Simulation summary

Zr3C (P6_3/mmc, No. 194)
functional: r2SCAN meta-GGA
volume: 18.8 A^3/atom

GaIr4Fe3 (P4/mmm, No. 123)
functional: r2SCAN meta-GGA
volume: 13.5 A^3/atom

NbS3-HP(001) (P2_1/m, No. 11)
functional: r2SCAN+rVV10
E_surf: 0.21 J m⁻²

L21 SnZrCo2
functional: r2SCAN meta-GGA
modulus of rigidity (G): 88 GPa
Young's modulus: 222 GPa